At the PBEsol on r²SCAN geometries level, Pt on Ta's site in TaN (space group P-62m) (the lowest of the inequivalent sites, rich limits set by the pure elements or spontaneous vacancies, ignoring other compounds) (remark: not checked against measurements; may not be converged with the cell's size) shows a Pt impurity formation energy in the Ta-rich limit, referenced to bulk Pt of 4.05 eV and a Pt impurity formation energy in the N-rich limit, referenced to bulk Pt of 1.36 eV. According to DFT-r2SCAN, the bound vacancy–sulfur pair in elemental tantalum (space group Im-3m) (S neighboring 5 Ta, incl. vacancy formation, μ_S from S2(g)) (remark: not checked against measurements) has a dissolution energy neglecting zero-point vibrations of -0.53 eV and a solution energy E_sol including zero-point energy of -0.51 eV. At the PBEsol on r²SCAN geometries level, substitutional molybdenum (MoW) in wolfram (space group Pm-3n) (most favorable crystallographically distinct site) (remark: not checked against measurements) shows a Mo defect formation energy (reference: elemental bulk Mo) of 0.07 eV. At the RPBE on r²SCAN geometries level, a platinum interstitial (Pt(i)) in ditantalum carbide (space group P-3m1) (remark: not checked against measurements) shows a Pt defect formation energy (reference: elemental bulk Pt) of 5.02 eV. At the DFT-r2SCAN level, a tungsten atom occupying an aluminum lattice site (WAl) in Al3Ru2 (space group I4/mmm) (most favorable crystallographically distinct site) (remark: not checked against measurements) shows a solution energy of W relative to bulk W and bulk Al of 0.93 eV. According to optB86b-vdW on r²SCAN geometries, a tin atom occupying a nitrogen lattice site (SnN) in Ta4N5 (space group I4/m) (most stable of the symmetry-inequivalent sites, chemical-potential limits from the pure elements or the onset of spontaneous vacancies, other compounds neglected) (remark: not checked against measurements) has a Sn impurity formation energy in the Ta-rich limit, referenced to bulk Sn of 4.73 eV and a Sn impurity formation energy in the N-rich limit, referenced to bulk Sn of 6.78 eV. According to DFT-r2SCAN, an Ge atom inserted into amorphous Ta3N5 (q = +4, EF = Eg/2 above the VBM, average of the lowest-energy sites of all cells) (remark: not checked against measurements; a learned potential made the glass) has a solution energy with respect to elemental bulk Ge of -1.41 eV and an insertion energy relative to an isolated Ge atom of -5.29 eV. According to r²SCAN+rVV10, one H2O molecule in amorphous phase of ZnSnO3 (min.-energy site, 1 cell, d(center–nearest atom) = 1.4 Å in pristine glass, min. contact d(H···O) = 1.35 Å) (remark: not checked against measurements; a learned potential made the glass; bonds of the glass change; for the intact gas, which may also react with the glass; the energy may include a settling of the glass) has a solution energy E_sol (gas-phase reference, negative = bound) of -0.52 eV and a zero-point energy correction to the solution energy of 0.08 eV. At the rev-vdW-DF2 on r²SCAN+rVV10 geometries level, one HF molecule in amorphous phase of GeS2 (min.-energy site, 1 cell, d(center–nearest atom) = 2.86 Å in pristine glass, min. contact d(H···S) = 2.09 Å) (remark: not checked against measurements; a learned potential made the glass) shows a solution energy E_sol (gas-phase reference, negative = bound) of -0.43 eV. According to PBEsol on rescaled r²SCAN geometries, one C atom captured by the W monovacancy in tungsten mononitride (space group Pm-3m) (C adjacent to 5 W, including the cost of creating the vacancy, CH4 as C source with H2 as by-product, elemental reservoir for the removed W) (remark: not checked against measurements) has a dissolution energy neglecting zero-point vibrations of 5.03 eV and a solution energy E_sol with r²SCAN ZPE of 4.50 eV. According to RPBE on rescaled r²SCAN geometries, a bromine interstitial (Br(i)) in dinickel silicide (space group Pnma) (minimum-energy configuration, Br uptake from Br2 gas) (remark: not checked against measurements; the whole cell distorts with the interstitial, so it may depend much on the cell's size; the small cell strains the interstitial, raising its energy) has a dissolution energy neglecting zero-point vibrations of 7.08 eV and a solution energy E_sol with r²SCAN ZPE of 7.10 eV. According to DD-PBE0 on r²SCAN geometries, an extra Rh atom in amorphous ZrSiO4 (charge +2, Fermi level at mid-gap, mean over cells' lowest sites) (remark: not checked against measurements; a learned potential made the glass) has an insertion energy relative to an isolated Rh atom of -2.94 eV. At the PBEsol on r²SCAN geometries level, Cr on Ru's site in RuAl (space group Pm-3m) (rich limits set by the pure elements or spontaneous vacancies, ignoring other compounds) (remark: not checked against measurements) shows a Cr impurity formation energy in the Ru-rich limit, referenced to bulk Cr of 1.12 eV and a Cr impurity formation energy in the Al-rich limit, referenced to bulk Cr of -0.14 eV. According to DFT-r2SCAN, an iodine interstitial (I(i)) in titanium disilicide (space group Cmcm) (minimum-energy configuration, I_Si plus kicked-out Si, I coordination 6 Ti + 9 Si, off-lattice host Si, μ_I from HI (reactant) and H2 (product)) (remark: not checked against measurements; the lowest interstitial has a host atom off its site, which may take a high barrier to reach; the small cell strains the interstitial, raising its energy) has a dissolution energy neglecting zero-point vibrations of 8.80 eV and a solution energy E_sol including zero-point energy of 8.82 eV. At the optB86b-vdW on r²SCAN geometries level, an indium atom occupying a titanium lattice site (InTi) in pentatitanium trisilicide (space group P6_3/mcm) (most favorable crystallographically distinct site) (remark: not checked against measurements) shows a solution energy of In relative to bulk In and bulk Ti of 1.84 eV. At the RPBE on r²SCAN geometries level, an extra Re atom in amorphous Ru37Ta37N26 (relaxed from the largest voids, mean over sites) (remark: not checked against measurements; a learned potential made the glass) shows a solution energy with respect to elemental bulk Re of 1.61 eV. At the DFT-r2SCAN level, an Ge atom inserted into amorphous Ir45Ta55 (relaxed from the largest voids, site-averaged) (remark: not checked against measurements; a learned potential made the glass) shows a solution energy with respect to elemental bulk Ge of -0.11 eV. At the r²SCAN+rVV10 on rescaled r²SCAN geometries level, a fluorine interstitial (F(i)) in platinum dialuminide (space group Fm-3m) (ground-state interstitial configuration, 2 Al nearest neighbours of F, Pt host atoms displaced from ideal positions, μ_F from F2 gas) (remark: not checked against measurements; the lowest interstitial has a host atom off its site, which may take a high barrier to reach; in the undisturbed crystal it would dissolve less, bind to vacancies more strongly and perhaps move faster) shows a dissolution energy neglecting zero-point vibrations of -2.46 eV and a solution energy E_sol with r²SCAN ZPE of -2.44 eV. According to DFT-r2SCAN, a zinc atom occupying a niobium lattice site (ZnNb) in Nb4N3 (space group I4/mmm) (most stable of the symmetry-inequivalent sites, chemical-potential limits from the pure elements or the onset of spontaneous vacancies, other compounds neglected) (remark: not checked against measurements) has a Zn impurity formation energy in the Nb-rich limit, referenced to bulk Zn of 2.07 eV and a Zn impurity formation energy in the N-rich limit, referenced to bulk Zn of 0.44 eV. According to PBEsol on r²SCAN geometries, a zinc atom occupying a hafnium lattice site (ZnHf) in hafnium(IV) carbide (space group Fm-3m) (remark: not checked against measurements) has a solution energy of Zn relative to bulk Zn and bulk Hf of 6.67 eV. According to PBE0-D3(BJ) on r²SCAN+rVV10 geometries, one HF molecule in amorphous phase of GeSe2 (min.-energy site, 1 cell, d(center–nearest atom) = 3.08 Å in pristine glass, min. contact d(H···Se) = 2.29 Å) (remark: not checked against measurements; a learned potential made the glass) has a solution energy E_sol (gas-phase reference, negative = bound) of -0.39 eV. At the DFT-r2SCAN level, Nb on Al's site in AuAl2 (space group Fm-3m) (rich limits set by the pure elements or spontaneous vacancies, ignoring other compounds) (remark: not checked against measurements) shows a Nb impurity formation energy in the Au-rich limit, referenced to bulk Nb of 0.98 eV and a Nb impurity formation energy in the Al-rich limit, referenced to bulk Nb of 1.71 eV. At the PBEsol on r²SCAN geometries level, a zirconium atom occupying a niobium lattice site (ZrNb) in niobium(III) nitride (space group P-6m2) (remark: not checked against measurements) shows a solution energy of Zr relative to bulk Zr and bulk Nb of -0.32 eV. According to RPBE on r²SCAN geometries, a nickel atom occupying an osmium lattice site (NiOs) in AlOs (space group Pm-3m) (chemical potentials bounded by the elemental phases or spontaneous vacancy formation, competing compounds not considered) (remark: not checked against measurements) has a Ni impurity formation energy in the Os-rich limit, referenced to bulk Ni of -0.57 eV and a Ni impurity formation energy in the Al-rich limit, referenced to bulk Ni of -1.29 eV.